1. Re(0001) with a terrace F coverage of 8.6 nm⁻², etch step *ReF3 + *F → ReF4(g) (the Re is an adatom, and takes F from the terrace), 1.05 nm² cell: r2SCAN+rVV10 (remark: not checked against measurements; the open-shell product is less sure) net reaction energy after product desorption 3.77 eV, desorption energy of the gaseous reaction product 3.94 eV
2. bare (0001) face of ruthenium, reaction Ti(NMe2)4 → Ti(NMe2)3* + NMe2* (Ti(NMe2)4 = tetrakis(dimethylamido)titanium) at a full inhibitor layer of aniline (bound by aniline → C6H6N* + ½ H2; 1.9 per nm²), 1.57 nm² cell: rev-vdW-DF2//r2SCAN+rVV10 (remark: not checked against measurements) reaction energy to the adsorbed products, relative to the separated reactants -0.33 eV
3. clean (100)-oriented TiN surface, reaction [CH3O]* + Mo(NtBu)2(NMe2)2 → NMe2* + [CH3O]Mo(NtBu)2(NMe2) (Mo(NtBu)2(NMe2)2 = bis(tert-butylimido)bis(dimethylamido)molybdenum) at a full inhibitor layer of trimethoxy(propyl)silane (bound by Si(nPr)(OMe)3 → SiC5H13O2* + CH3O*; 1.7 per nm²), less one molecule per cell,, 1.78 nm² cell: rev-vdW-DF2//r2SCAN+rVV10 (remark: not checked against measurements; in the adsorbed product the ligand only bridges to the surface) reaction energy to the adsorbed products, relative to the separated reactants -0.09 eV
4. bare (110) face of molybdenum, reaction MoO2Cl2 → MoO2Cl2* (between the inhibitors) at a full inhibitor layer of 1-hexyne (bound by BuCCH → C6H9* + ½ H2; 5.9 per nm²), less one molecule per cell,, 1.54 nm² cell: r2SCAN+rVV10 (remark: not checked against measurements) reaction energy to the adsorbed products, relative to the separated reactants -2.64 eV
5. hydroxylated α-cristobalite SiO2(101) (4.9 single silanols/nm²), reaction BuSH → SBu* + H* (by S-H scission, opening one of the surface's Si-O bonds; BuSH = butanethiol), 1.63 nm² cell: ωB97M-V//r2SCAN+rVV10 (remark: not checked against measurements) reaction energy to the adsorbed products, relative to the separated reactants 1.01 eV
6. bare (111) face of copper, reaction SiMe3(NEt2) → C7H18NSi* + H* (by C-H scission; SiMe3(NEt2) = (diethylamino)trimethylsilane), 0.88 nm² cell: RPBE//r2SCAN+rVV10 (remark: not checked against measurements) reaction energy to the adsorbed products, relative to the separated reactants 1.38 eV
7. CH2CC* + O* -> CHCC* + OH* on Ir (211): RPBE//rev-vdW-DF2 (remark: not checked against measurements) surface reaction energy ΔE, each adsorbate in its own cell 0.67 eV
8. a-SiCN:H with 21 at.% H (modeled as Si46N32C26H28), reaction Si-N + HF → Si-F + H-N of one molecule with one Si-N bond, at one 1.81 Å bond picked for a low transition state, with the attacked Si bonded to 2 N and 2 C, and the leaving N to 3 Si at angles of 95° and 130° to the bond: r2SCAN on r2SCAN+rVV10 geometries (remark: the same calculation in r2SCAN+rVV10 missed its lab check on reaction energies; the glass is a bond-switching model; this glass's gap and easiest reactions may be those of defects) energy of reaction from the separated gas molecule and glass, negative when energetically favored -1.09 eV
9. SiFCH3(a) → SiCH3(a) + F(a) on the Si-terminated (111) face of TiSi2, Strukturbericht C54: rev-vdW-DF2 (remark: not checked against measurements) surface reaction energy ΔE, each adsorbate in its own cell 0.27 eV
10. the reaction CC(CF3)O* → CF3CO* + C* on Rh(111): r2SCAN+rVV10//rev-vdW-DF2 (remark: not checked against measurements; the slab's lower magnetic state isn't used) surface reaction energy ΔE, each adsorbate in its own cell -0.23 eV
11. a-Si3N4 with an areal density of 4.3 per nm² for NH2 and 4.3 per nm² for NH, reaction [C2H3O2]* + HfCp2Cl2 → Cl* + [C2H3O2]Hf(C5H5)2Cl (HfCp2Cl2 = dichlorobis(cyclopentadienyl)hafnium) at a full inhibitor layer of acetic acid (bound by AcOH + NH2* → C2H3O2* + NH3; 4.3 per nm²), 1.16 nm² cell: ωB97M-V//r2SCAN+rVV10 (remark: not checked against measurements; its edge-sharing tetrahedra may be unusually reactive; one patch of a glass that a learned potential made; the slab has a lower form) reaction energy between isolated reactants and isolated products 1.54 eV
12. Si(111) covered by 1 ML H (one per top Si atom), etch step (*Si)GeHF2 → *SiH + GeF2(g) (GeF2 leaving), 1.15 nm² cell: r2SCAN+rVV10 (remark: not checked against measurements) reaction energy excluding product desorption 0.43 eV
13. CH2NH2* fragmentation step giving CH2* + NH2* on a NiAl(110) slab with an Al/Ni mixed termination: RPBE//rev-vdW-DF2 (remark: not checked against measurements) surface reaction energy ΔE, each adsorbate in its own cell 0.28 eV
14. splitting of surface-bound SiH3Cl into surface-bound SiH2Cl and one hydrogen adatom on the molybdenum/silicon-terminated (110) face of tetragonal MoSi2: optB88-vdW//rev-vdW-DF2 (remark: not checked against measurements) surface reaction energy ΔE, each adsorbate in its own cell 0.14 eV
15. elementary step CH3O* + * → HCHO* + H* on NbSi2(10-12) with Si termination: optB88-vdW//rev-vdW-DF2 (remark: not checked against measurements; the surface itself rearranges) surface reaction energy ΔE, each adsorbate in its own cell 0.23 eV
16. elementary step AlHI2* + * → AlI2* + H* on Al3Ta(110) with Al termination: rev-vdW-DF2 (remark: this method puts whole depositions too far uphill) surface reaction energy ΔE, each adsorbate in its own cell 0.67 eV